First-principles data

Within LDA, the (001) surface of Pd4Ag5 [I4/mmm] (7.9 Å film) (remark: doubtful: the k-mesh, or the interpolation on it, may be too coarse) is found to have a work function of 5.05 eV.
Within r2SCAN+rVV10, an Ir substitutional on Ta (3-fold site) in hexagonal perovskite Ba₅Ta₄O₁₅ (1 out of 4) is found to have a net spin moment of the cell of 2 μB.
Within rVV10, a sheet of MgMn2Cl6 [C2/m] (1 layer) (remark: not the ground state) is found to have a largest spin moment on one atom of 4.491 μB.
An As substitutional on N in pyrite-type GeN₂ (x_As = 6.25%) was studied in HSE06, where its lattice constant a equals 4.781 Å, its mean distance from the doped site to its nearest neighbour equals 1.769 Å and its change in volume per atom equals 8.188 %.